Computed values

HSE06-D3(BJ) on r2SCAN+rVV10 geometries predicts that one F atom on free-standing graphene with a divacancy rebuilt as three pentagons and three heptagons (remark: r2SCAN+rVV10 missed the one such barrier measured; bonds of the sheet break open; the atom probably desorbs more easily than it passes; partly strain, at r2SCAN+rVV10's lattice constant) has a barrier to pass through the sheet from where it lands of 4.29 eV. r²SCAN predicts that an O atom (bonded to 3 Ga; 2.87 Å from the defect) at an O vacancy holding one H (charge +1; as H on metal; the missing O was bonded to 3 Ga; nearest metals Ga at 1.6 Å, Ga at 2.0 Å, Ga at 3.0 Å, Ga at 3.1 Å and Zn at 3.3 Å) in amorphous gallium zinc oxide with an atomic Ga:Zn ratio of 5:1 (remark: such values missed their lab check; a learned potential made the glass; includes a lasting rearrangement of the glass) has a quadrupole coupling C_Q of ¹⁷O of 5.93 MHz and a field-gradient asymmetry η of 0.57. r2SCAN+rVV10 predicts that the etch step Br2(g) → Br (on 1 O) + Br (on 2 Zr), with the surface's O-Zr and Zr-O formed, and O-Zr and Zr-O parted (Br2 breaking its Br-Br bond) on clean (001) facet of m-ZrO2 (1.07 nm² supercell) (remark: not checked against measurements; a higher saddle may lie on the way; the saddle covers only a later part of the step; the saddle covers only part of the step; the saddle may be that of another motion; the surface is metastable, as it has a lower form) has a reverse barrier of 0.21 eV. r2SCAN ΔSCF on r2SCAN+rVV10 geometries predicts that a C atom (in C6H18N3Si; bonded to 3 H and N; C-N 1.50 Å; one of 4 alike) of reacted SiH(NMe2)3 (split into C6H18N3Si (on N and Si) and H (on N)) on bare β-Si3N4 (0001) surface (surface coverage 0.67 nm⁻²) (remark: not checked against measurements; the surface is metastable, as it has a lower form; other products may be lower) has a core-level C 1s binding-energy shift (relative to C bonded to 3 H and N in gaseous SiH(NMe2)3) of 0.10 eV, an initial-state part of the C 1s shift (relative to C bonded to 3 H and N in gaseous SiH(NMe2)3) of 1.38 eV and a final-state (screening) part of the C 1s shift (relative to C bonded to 3 H and N in gaseous SiH(NMe2)3) of -1.28 eV. DD-PBE0 on HSE06 geometries predicts that calcium in an interstitial position (Ca(i)) in c-Si (charge 0, spin 1, about C3v symmetry, nucleus: Si with 4 Si at 2.31 to 2.49 Å and 1 Ca at 2.56 Å, 2.56 Å from the atom with the most spin, mean of 3 alike) (remark: probably depends on the cell's size; the isotropic part lacks core polarization) has an isotropic ²⁹Si hyperfine coupling a of -42.5 MHz and an axial ²⁹Si hyperfine coupling b (A∥ = a + 2b) of -0.81 MHz. r2SCAN+rVV10 gives the reaction Se-Se + H2 → Se-H + H-Se of one molecule with one Se-Se bond in amorphous-phase As2Se3 (at one 2.36 Å bond picked as typical, with the attacked Se bonded to 1 Se and 1 As, and the leaving Se to 1 Se and 1 As at an angle of 108° to the bond, with the molecule beside it, before it reacts) (remark: a learned potential made the glass) a distance from the attacked Se to the leaving Se of 2.38 Å, a distance from the attacked Se to the molecule's attacking H of 2.90 Å, a distance from the molecule's attacking H to the transferred H of 0.75 Å and a distance from the leaving Se to the transferred H of 3.19 Å. GGA-PBEsol predicts that the band of the symmetric Cu-O stretch of O bonded to two Cu and Mo (one mode per cell) at the reacting site after the step MoO2Cl2 → MoO2Cl* + Cl* on clean Cu(110) (1.1 nm² surface cell) (remark: such values missed their lab check in r2SCAN+rVV10; the product may have lower forms) has a harmonic wavenumber of 311 cm-1. ωB97M-V//r2SCAN+rVV10 predicts that the reaction Y(CH3)* + 2 F* → YF2(CH3)(g) at the added Y atom (originally bonded to 6 F) on YF3(010) carrying one additional YF3 formula unit (1.66 nm² supercell) (remark: not checked against measurements) has a desorption energy of the etch product of 3.39 eV.